## GaN, defect pair of a magnesium atom occupying a gallium lattice site and a cadmium atom occupying a gallium lattice site, 0 charge state, spin-1, near-Cs symmetry
PBEsol on HSE06 geometries results
total spin-up minus spin-down population of the Cd atoms: 0.07 electrons
total spin-up minus spin-down population of the Ga atoms: 0.01 electrons
total spin-up minus spin-down population of the Mg atoms: 0.01 electrons
total spin-up minus spin-down population of the N atoms: 1.91 electrons